Simulation summary

CuAlF4 in Cmmm / PBE+D3(BJ) (remark: without LO-TO splitting) / ω_max(Γ) 634 cm^-1
ordered BiGaSe₀.₅S₁.₅Te, ultrathin sheet / GGA-PBE / average nearest-neighbor distance ⟨d_NN⟩ 2.531 Å / out-of-plane distance between the outermost atoms 8.069 Å / unit-cell edge length a 3.942 Å / b-axis lattice constant 6.607 Å / mean distance d_avg of the 3 nearest atoms from the Ga site 2.436 Å
Fe₂Pt₂PdNi in Cm / EAM (force field) / average volume per atom 12.8 Å3/atom
MgP₂SnS₆, ultrathin sheet, isotropic in-plane strain of -1.6% / r2SCAN meta-GGA / hole effective mass (harmonic mean over directions) 0.846 m0 / strain-induced change in total energy 4.567 meV per atom / mean normal membrane stress (tension positive) -1.281 N/m